Calculated properties

compound & space group & system & functional & result \\
\hline
Fe$_{4}$Co$_{4}$N & I4/mmm, tetragonal & - & PBEsol & cell parameter a 5.486 Å; cell parameter along the c axis 6.208 Å; ρ$_{calc}$ 8.409 g/cm^3; mean NN distance 2.001 Å; min. Co–1NN distance 1.836 Å; longest Co bond length in the first coordination shell 3.152 Å \\
CuInBr$_{4}$ & C2/m, monoclinic & +2.4% biaxial strain in the (100) plane & r2SCAN+D3(BJ) & longest Cu bond length in the first coordination shell 2.724 Å; ε$_{⊥}$ (normal to the (100) plane) -1.661 % \\
HfAg$_{4}$Zn & F$\bar{4}$3m, cubic & - & SCAN & calculated E$_{gap}$ 0.00 eV \\
LaPd4Al2 & I4/mmm & - & MACE-MPA-0 (machine-learned potential) & volume 17.7 Å³ per atom \\
Si$_{4}$Ge$_{3}$Sn & Pmm2, orthorhombic & +4.5% biaxial strain in the (010) plane & GFN1-xTB (tight binding) & strain energy 38.86 meV per atom; direction-averaged in-plane stress σ$_{ip}$ (positive for tension) 5.368 GPa \\
delafossite PdCoO2 & R-3m & - & PBEsol & volume 10.1 Å³ per atom \\
C10H8N2S2 & P21/c & at 1.5 GPa & rVV10 & effective mass of electrons 1.29 m0 \\
La$_{2}$Pd$_{2}$Au$_{3}$ & C2/m, monoclinic & +1.5% biaxial strain in the (010) plane, other dimensions held & r²SCAN & mean NN distance 2.897 Å; min. Au–1NN distance 2.819 Å; longest Au bond length in the first coordination shell 3.333 Å \\
Ni$_{3}$AgSn$_{3}$ & Cm, monoclinic & - & BEEF-vdW & DOS within ~0.2 eV of E$_{F}$ 0.495 states/eV per atom \\
Ba$_{3}$CaTe$_{2}$Se$_{2}$ & Imm2, orthorhombic & - & PET-MAD-S 1.6 (machine-learned potential) & volume 37.3 Å³ per atom \\
kesterite-type CZTSe & - & +3% shear strain between [100] and [001] & PET-OMat-S (machine-learned potential) & strain energy 2.244 meV per atom; shearing stress 1.001 GPa \\
Ba2GaNbO6 & Fm-3m & - & HSE06 & calculated E$_{gap}$ 4.93 eV \\